Computed values

- MnP-type palladium monosilicide [Pnma, no. 62], neutral V_Pd defect, 32-atom host supercell, Si-rich regime: PET-OMat-S (machine-learned potential) defect formation energy 0.98 eV
- GeSi2O6 [C2], neutral Li interstitial, 36-atom cell, from the pure elements: SevenNet-0+D3(BJ) (machine-learned potential) defect formation energy -1.27 eV
- HfZrTiN₃ [I4mm, no. 107], neutral V_N defect (next to 4 Hf, 1 Ti and 1 Zr), relative to the pure elements, supercell of 30 atoms: PET-MAD-S 1.6 (machine-learned potential) defect formation energy 3.38 eV
- TaNbCN [R3m, no. 160], neutral Oᵢ defect, relative to the pure elements, supercell of 28 atoms: vdW-DF (remark: doubtful: it includes the strain energy of another functional's geometry) defect formation energy 1.93 eV